First-principles data

Cu3AgPd2 in P4/mmm; DFT-HSE06; density of states within about 0.2 eV of the Fermi level: 0.164 states/eV per atom
In2Ga3P3Bi2 in R3m; rMS-RPBEl; density of states within about 0.2 eV of the Fermi level: 0.144 states/eV per atom
TaO in P4/nmm; DFT-HSE06; density of states within about 0.2 eV of the Fermi level: 0.538 states/eV per atom; mean Fermi velocity: 4.524 10⁵ m/s
NiAu4Ag in P4/mmm; DFT-PBEsol; density of states within about 0.2 eV of the Fermi level: 0.463 states/eV per atom; shear modulus (Hill average): 34.33 GPa; Young's modulus (Hill average): 96.46 GPa; elastic constant C11: 203.9 GPa; elastic constant C12: 143.8 GPa; elastic constant C13: 159.7 GPa
TiSc2SiC in P4/mmm, on the lattice of Sc2TiGaC; DFT-PBEsol; density of states within about 0.2 eV of the Fermi level: 0.663 states/eV per atom
Hf3Si2 in P4/mbm, +1% biaxial strain in the (001) plane, other dimensions held; WC; density of states within about 0.2 eV of the Fermi level: 0.735 states/eV per atom
LaSiAl3 in I4mm, on the lattice of LaGaAl3; r2SCAN+SOC; density of states within about 0.2 eV of the Fermi level: 0.398 states/eV per atom
Ir2CuGa in Fm-3m; DFT-HSE06; density of states within about 0.2 eV of the Fermi level: 0.482 states/eV per atom; mean Fermi velocity: 7.360 10⁵ m/s; shear modulus (Hill average): 107.3 GPa; Young's modulus (Hill average): 281.8 GPa; elastic constant C11: 350.9 GPa; elastic constant C12: 202.1 GPa
Sb4S5Te in C2/m; HSE03; density of states within about 0.2 eV of the Fermi level: 0.039 states/eV per atom
HfWS2Te2 in P3m1; DFT-r2SCAN; density of states within about 0.2 eV of the Fermi level: 0.305 states/eV per atom
rock-salt TiC in Fm-3m, +1.5% uniaxial strain along [110]; MS-B86bl; density of states within about 0.2 eV of the Fermi level: 0.136 states/eV per atom; energy relative to the unstrained cell: 2.817 meV/atom; uniaxial stress, positive in tension: 6.365 GPa
SnIn3AgAu in Pmm2, at 3 GPa; DFT-r2SCAN; density of states within about 0.2 eV of the Fermi level: 0.344 states/eV per atom
Cu4IrRh in P4/mmm; DFT (LDA); density of states within about 0.2 eV of the Fermi level: 0.992 states/eV per atom
V2SbS in R3m; DFT (LDA); density of states within about 0.2 eV of the Fermi level: 1.171 states/eV per atom; mean Fermi velocity: 2.345 10⁵ m/s
NbAlC in P4/nmm; DFT-HSE06; density of states within about 0.2 eV of the Fermi level: 0.379 states/eV per atom
Pt3Te2 in R32; DFT-PBEsol; density of states within about 0.2 eV of the Fermi level: 0.308 states/eV per atom; shear modulus (Hill average): 37.71 GPa; Young's modulus (Hill average): 102.7 GPa; elastic constant C11: 187.5 GPa; elastic constant C12: 116.5 GPa; elastic constant C13: 78.66 GPa
ZrHfB4 in Immm; DFT (LDA); density of states within about 0.2 eV of the Fermi level: 0.104 states/eV per atom
Ti2Zr2GeSi in P4mm, +2% biaxial strain in the (001) plane, other dimensions held; OFR2; density of states within about 0.2 eV of the Fermi level: 0.876 states/eV per atom; energy relative to the unstrained cell: 12.69 meV/atom; mean in-plane stress, positive in tension: 5.723 GPa
EuMg2As2 in P-3m1, -0.5% biaxial strain in the (0001) plane; DFT-PBEsol; density of states within about 0.2 eV of the Fermi level: 1.087 states/eV per atom; spin polarisation near the Fermi level: 98.60 %; largest spin moment on one atom: 6.815 μB; energy relative to the unstrained cell: 0.449 meV/atom; mean in-plane stress, positive in tension: -0.609 GPa
ZnSc3O in P6_3/m; DFT-PBEsol; density of states within about 0.2 eV of the Fermi level: 1.022 states/eV per atom; shear modulus (Hill average): 52.73 GPa; Young's modulus (Hill average): 133.0 GPa; elastic constant C11: 185.1 GPa; elastic constant C12: 53.64 GPa; elastic constant C13: 40.32 GPa
PbAgO2 in P4/mmm; OFR2; density of states within about 0.2 eV of the Fermi level: 0.238 states/eV per atom; mean Fermi velocity: 6.440 10⁵ m/s
B20 AlPt in P2_13, +2.4% uniaxial strain along [111]; AM05; density of states within about 0.2 eV of the Fermi level: 0.206 states/eV per atom; energy relative to the unstrained cell: 5.165 meV/atom; uniaxial stress, positive in tension: 4.806 GPa
AlAu2Y in Fm-3m; DFT-PBEsol; density of states within about 0.2 eV of the Fermi level: 0.420 states/eV per atom; mean Fermi velocity: 7.899 10⁵ m/s
B1 GeC; DFT-PBEsol; density of states within about 0.2 eV of the Fermi level: 0.424 states/eV per atom; mean Fermi velocity: 6.995 10⁵ m/s; energy relative to the R3m structure: 782.8 meV/atom